Simulation summary

CaScO(BO₃) (Pnma), (210) surface by r2SCAN meta-GGA → specific surface energy 0.77 J/m^2
Ga₂SnTe (I4̄2d) by r2SCANh → net magnetization 0.00 Bohr magnetons per atom